First-principles data

Compound & System & Theory & Remark & Result \\
\hline
amorphous InGaZnO₄ with one O atom replaced by Cl & where the host O had bonds of 1.82 Å to Ga, 2.01 Å to Zn and 2.11 Å to In & r²SCAN & a learned potential made the glass; not checked against measurements; one site in one model & reaction energy ΔE for V_O (charge 0) + ½Cl₂ → filled site (charge +1) with E_F at the conduction band minimum (negative if favourable) -2.13 eV; reaction energy ΔE for V_O (charge +2) + ½Cl₂ → filled site (charge +1) with E_F at the conduction band minimum (negative if favourable) -2.32 eV \\
N on O's site in amorphous In-Ga-Zn oxide (In:Ga:Zn = 2:1:2) & at an O site originally bonded to Ga at 1.80 Å, Zn at 1.96 Å, In at 2.10 Å & DD-PBE0 & a learned potential made the glass; not checked against measurements, and a related check on crystals missed; one site in one model & reaction energy ΔE for V_O (charge 0) + ½N₂ → filled site (charge -1) with E_F at the conduction band minimum (negative if favourable) 0.52 eV; reaction energy ΔE for V_O (charge +2) + ½N₂ → filled site (charge -1) with E_F at the conduction band minimum (negative if favourable) -0.69 eV \\
N_O in amorphous In-Ga oxide (In:Ga = 1:2) & at an O position whose bonds to Ga were 1.88, 1.94, 2.03 and 2.07 Å long before the defect was created & HISS & a learned potential made the glass; not checked against measurements, and a related check on crystals missed; one site in one model & reaction energy ΔE for V_O (charge 0) + ½N₂ → filled site (charge -1) with E_F at the conduction band minimum (negative if favourable) -0.32 eV; reaction energy ΔE for V_O (charge +2) + ½N₂ → filled site (charge -1) with E_F at the conduction band minimum (negative if favourable) -1.14 eV \\
a-InGaZnO (In:Ga:Zn = 1:2:1) with one O atom replaced by N & O site with Zn–O = 1.99 Å, In–O = 2.16, 2.23 Å and Ga–O = 2.18 Å before defect formation & HSE & a learned potential made the glass; not checked against measurements, and a related check on crystals missed; one site in one model & reaction energy ΔE for V_O (charge 0) + ½N₂ → filled site (charge -1) with E_F at the conduction band minimum (negative if favourable) 0.38 eV; reaction energy ΔE for V_O (charge +2) + ½N₂ → filled site (charge -1) with E_F at the conduction band minimum (negative if favourable) -0.41 eV \\
a-InGaZnO (In:Ga:Zn = 1:1:2) with one O atom replaced by Cl & O site, original bond lengths Zn–O 1.98 Å, In–O 2.11 Å, Zn–O 2.13 Å, In–O 2.21 Å & DD-PBE0 & a learned potential made the glass; not checked against measurements; one site in one model & reaction energy ΔE for V_O (charge 0) + ½Cl₂ → filled site (charge +1) with E_F at the conduction band minimum (negative if favourable) -1.31 eV; reaction energy ΔE for V_O (charge +2) + ½Cl₂ → filled site (charge +1) with E_F at the conduction band minimum (negative if favourable) -2.89 eV \\
N on O's site in amorphous Ga-Zn oxide (Ga:Zn = 1:2) & at an O site originally bonded to Ga at 1.83 Å, Ga at 1.85 Å, Zn at 1.99 Å & HSE06 (relaxed in HSE06) & a learned potential made the glass; not checked against measurements, and a related check on crystals missed; one site in one model & reaction energy ΔE for V_O (charge 0) + ½N₂ → filled site (charge -1) with E_F at the conduction band minimum (negative if favourable) -0.63 eV; reaction energy ΔE for V_O (charge +2) + ½N₂ → filled site (charge -1) with E_F at the conduction band minimum (negative if favourable) -2.24 eV \\
N_O in amorphous In-Zn oxide (In:Zn = 1:1) & on O site, pre-defect bond distances to Zn/In/In = 1.95/2.05/2.11 Å & HSE06 (relaxed in HSE06) & a learned potential made the glass; not checked against measurements, and a related check on crystals missed; one site in one model & reaction energy ΔE for V_O (charge 0) + ½N₂ → filled site (charge -1) with E_F at the conduction band minimum (negative if favourable) 0.96 eV; reaction energy ΔE for V_O (charge +2) + ½N₂ → filled site (charge -1) with E_F at the conduction band minimum (negative if favourable) 0.93 eV \\
a-InGaZnO (In:Ga:Zn = 4:2:3) with one O atom replaced by F & at an O position whose bonds to In were 2.09, 2.19, 2.24 and 2.28 Å long before the defect was created & HSE06 (relaxed in HSE06) & a learned potential made the glass; not checked against measurements; one site in one model & reaction energy ΔE for V_O (charge +2) + ½F₂ → filled site (charge +1) with E_F at the conduction band minimum (negative if favourable) -4.18 eV \\